Computed values

crystal	case	method	remark	transition level above valence band of Si0.75Ge0.25 (0/-2) [eV]	transition level below conduction band of Si0.75Ge0.25 (0/-2) [eV]	transition level above valence band of amorphous SiO2 (0/-2) [eV]	transition level below conduction band of amorphous SiO2 (0/-2) [eV]	transition level above valence band of Si0.75Ge0.25 (-1/-2) [eV]	transition level below conduction band of Si0.75Ge0.25 (-1/-2) [eV]
interstitial O near the interface of SiO2 on Si0.75Ge0.25(001) strained to Si	1.9 Å into the amorphous SiO2 from interface 1, bonded to 1 Ge + 2 Si at charge +1, bonded to 2 Si at charge -2	HSE06	one site in one model; one charge is only metastable; not converged with the cell's size; this method missed its lab check	1.72	-0.81	5.58	1.89	1.26	-0.34